Formula, Symmetry, Case, Method, Remark, Linear absorption coefficient at a wavelength of 760 nm [per μm], Theoretical maximum solar cell efficiency for a film 500 nm thick [%]
Na₂LiSb, P6₃/mmc, "gap: HSE06, wavelength: 760, thickness: 500", "an independent-particle absorption spectrum (r2SCAN, shifted to HSE06's gap)", on HSE06's gap, 1.64, 28.5